Within r²SCAN, Sm3WO6(BO3) (space group P63, hexagonal) is found to have an average Bader volume of Sm of 14.9 Å3, an average Bader volume of W of 8.9 Å3, an average Bader volume of B of 1.4 Å3 and an average Bader volume of O of 13.3 Å3.
Within r²SCAN, KTlGe2O6 (space group C2/c) is found to have an average Bader volume of K of 17.3 Å3, an average Bader volume of Tl of 15.4 Å3, an average Bader volume of Ge of 7.9 Å3 and an average Bader volume of O of 15.2 Å3.
Cs3KMo2S8 (space group P-3m1, trigonal) was studied in r2SCAN+rVV10, where its average Bader volume of Cs equals 39.7 Å3, its average Bader volume of K equals 19.5 Å3, its average Bader volume of Mo equals 14.6 Å3 and its average Bader volume of S equals 36.8 Å3.
C8H10Cl2O2Ru (space group P-1) was studied in r2SCAN+rVV10, where its average Bader volume of Ru equals 14.2 Å3, its average Bader volume of H equals 5.5 Å3, its average Bader volume of C equals 8.9 Å3, its average Bader volume of O equals 15.0 Å3 and its average Bader volume of Cl equals 28.4 Å3.
Y8C3OSe3 (space group R-3m) was studied in r²SCAN, where its average Bader volume of Y equals 16.5 Å3, its average Bader volume of C equals 22.9 Å3, its average Bader volume of O equals 16.5 Å3 and its average Bader volume of Se equals 30.4 Å3.
ZrRh5In4 (space group P4/mmm, tetragonal) was studied in r²SCAN, where its average Bader volume of Zr equals 12.5 Å3, its average Bader volume of Rh equals 18.7 Å3 and its average Bader volume of In equals 15.3 Å3.
Within r²SCAN, double perovskite Sr2MgReO6 is found to have an average Bader volume of Sr of 15.8 Å3, an average Bader volume of Mg of 4.4 Å3, an average Bader volume of Re of 9.0 Å3 and an average Bader volume of O of 12.9 Å3.
Within r2SCAN+rVV10, RbKPb2Sb2 (space group P3m1, trigonal) is found to have an average Bader volume of Rb of 31.3 Å3, an average Bader volume of K of 23.5 Å3, an average Bader volume of Pb of 42.2 Å3 and an average Bader volume of Sb of 45.8 Å3.
Within r²SCAN, TiCrCo (space group Amm2, orthorhombic) is found to have an average Bader volume of Ti of 10.4 Å3, an average Bader volume of Cr of 13.5 Å3 and an average Bader volume of Co of 14.7 Å3.
Y2AuZn5 (space group Cmcm, orthorhombic) was studied in r²SCAN, where its average Bader volume of Y equals 16.2 Å3, its average Bader volume of Au equals 30.4 Å3 and its average Bader volume of Zn equals 17.5 Å3.
In2Hf3S6 (space group C2/m, monoclinic) was studied in r²SCAN, where its average Bader volume of In equals 33.8 Å3, its average Bader volume of Hf equals 12.3 Å3 and its average Bader volume of S equals 27.7 Å3.
Rb2Ag2PuTe4 (space group C2/m, monoclinic) was studied in r2SCAN+rVV10, where its average Bader volume of Rb equals 28.8 Å3, its average Bader volume of Ag equals 22.1 Å3, its average Bader volume of Pu equals 22.1 Å3 and its average Bader volume of Te equals 43.3 Å3.